Simulation summary

compound  case  method  Wiberg bond order from Ni to the ligand's phosphoryl O  lowest Ni–O(H2O) WBI  largest Wiberg index between nickel and any aqua ligand
[Ni(C2H7O7P2)(H2O)5]⁺ cation in water  octahedral, triplet, ligand bound by 1 phosphoryl O, protonated at alcohol O and phosphoryl O ×3; ligand, in any protonation state: 1-hydroxyethane-1,1-diphosphonate  ωB97M-V/SMD//B3LYP-D4 with no outer waters  0.19  0.14  0.17